Be₄VC₃ [R3̄m] was studied in time-dependent LDA, where its main peak of electron energy loss by TDDFT equals 24.4 eV.
Within r2SCAN, IrCa₃C₄ [Immm] is found to have a density of 5.17 g/cm³, an energy above competing phases of 182 meV/atom, a cohesive energy of 5.62 eV/atom and a states at Fermi level of 0.53 per eV per atom.
CrLuB₄ [Pbam] was studied in r2SCAN, at 300 K with vibrations, where its volume at 300 K with vibrations by r2SCAN equals 9.52 Å³ per atom.
Cs2TaO3F [P1] was studied in r2SCAN+rVV10, where its magnetic moment equals 0.0 μB per atom.
Within r2SCAN+rVV10, Sn₂NaSb₂ [R3̄m] is found to have a formation energy of -0.2 eV per atom.
AcKPo₂ [P4/mmm] was studied in r2SCAN+rVV10, where its formation energy equals -1.4 eV per atom.
cubic TaCsO₃ was studied in HSE06, where its theoretical band gap equals 3.1 eV.
SnPd₂Lu [Fm3̄m] was studied in r2SCAN, where its phonon-limited resistivity at 300 K along the best direction in r2SCAN equals 41.84 μΩ cm, its ratio of the highest to the lowest resistivity by direction in r2SCAN equals 1, its phonon-limited resistivity at 77 K by Ziman's formula in r2SCAN equals 9.68 μΩ cm, its rise of the phonon-limited resistivity with temperature at 300 K in r2SCAN equals 0.339 % per K, its Drude lifetime of the electrons at 300 K in r2SCAN equals 4.9 fs and its plasma energy in r2SCAN equals 4.90 eV.